DFT results

Calculations on magnesium on the aluminum site neighboring hafnium on the aluminum site (Mg_Al–Hf_Al) in theta-Al2O3 (charge -1, spin 1/2, on the Al site with 6 O at a mean 1.93 Å and the Al site with 6 O at a mean 1.93 Å, about C1 symmetry, nucleus: Al with 4 O at 1.75 to 1.79 Å, 3.0 Å from the atom with the most spin) with r²SCAN on HSE06 geometries yield an e²qQ/h of ²⁷Al of -5.05 MHz and a ∫(ρ↑ − ρ↓) dV over the atom's Voronoi cell of 0.095 electrons.
Calculations on beryllium on the aluminum site (Be_Al) in 2H-AlN (charge 0, spin 1/2, about C3v symmetry, nucleus: Al with 4 N at 1.89 to 1.91 Å, 4.97 Å from the atom with the most spin, mean of 3 alike) with PBEsol on HSE06 geometries yield an e²qQ/h of ²⁷Al of 1.55 MHz and a ∫(ρ↑ − ρ↓) dV over the atom's Voronoi cell of 0.003 electrons.
With DD-PBE0 on HSE06 geometries, we obtain for lanthanum on the zirconium site neighboring aluminum on the hafnium site (La_Zr–Al_Hf) in ordered Hf0.5Zr0.5O2 (space group Pc) (polar orthorhombic phase, Hf and Zr in alternate (001) planes, charge -1, spin 1/2, about C1 symmetry, nucleus: Al with 5 O at 1.84 to 1.98 Å, part of the defect, 1.87 Å from the atom with the most spin) (remark: this charge is never the stable one) an e²qQ/h of ²⁷Al of 3.21 MHz and a ∫(ρ↑ − ρ↓) dV over the atom's Voronoi cell of -0.005 electrons.
Calculations on indium on the hafnium site neighboring aluminum on the hafnium site (In_Hf–Al_Hf) in m-HfO2 (charge -1, spin 1/2, about C1 symmetry, nucleus: Al with 6 O at 1.84 to 2.18 Å, part of the defect, 1.87 Å from the atom with the most spin) with PBEsol on HSE06 geometries (remark: this charge is never the stable one) yield an e²qQ/h of ²⁷Al of -4.54 MHz and a ∫(ρ↑ − ρ↓) dV over the atom's Voronoi cell of -0.004 electrons.
With r²SCAN on HSE06 geometries, we obtain for a nitrogen antisite on the boron site neighboring aluminum on the boron site (N_B–Al_B) in hexagonal BN (at the measured lattice, charge -1, spin 1/2, about C1 symmetry, nucleus: Al with 3 N at 1.80 Å, part of the defect, 2.41 Å from the atom with the most spin) (remark: this charge is never the stable one; a lower, rearranged state exists) an e²qQ/h of ²⁷Al of 6.41 MHz and a ∫(ρ↑ − ρ↓) dV over the atom's Voronoi cell of 0.247 electrons.
With r²SCAN on HSE06 geometries, we obtain for molybdenum on the indium site neighboring aluminum on the indium site (Mo_In–Al_In) in bixbyite In2O3 (charge +2, spin 1/2, on the In site with 6 O at a mean 2.18 Å and the In site with 6 O at a mean 2.19 Å, about C1 symmetry, nucleus: Al with 5 O at 1.83 to 1.97 Å, part of the defect, 3.53 Å from the atom with the most spin) an e²qQ/h of ²⁷Al of 5.57 MHz and a ∫(ρ↑ − ρ↓) dV over the atom's Voronoi cell of 0.001 electrons.
Calculations on beryllium on the silicon site neighboring aluminum on the silicon site (Be_Si–Al_Si) in 4H-SiC (4H polytype, charge 0, spin 1/2, on the hexagonal site of Si and the quasi-cubic site of Si, about Cs symmetry, nucleus: Al with 4 C at 1.95 to 2.08 Å, part of the defect, 4.46 Å from the atom with the most spin) with HSE06 hybrid DFT (remark: the ground state is unsure; may be spin-contaminated) yield an e²qQ/h of ²⁷Al of 12.0 MHz, a quadrupolar asymmetry parameter ηQ of 0.34, a ∫(ρ↑ − ρ↓) dV over the atom's Voronoi cell of -0.030 electrons, a s-orbital spin population in the atom's PAW sphere of 0.002 electrons, a p-orbital spin population in the atom's PAW sphere of -0.018 electrons and a d-orbital spin population in the atom's PAW sphere of -0.007 electrons.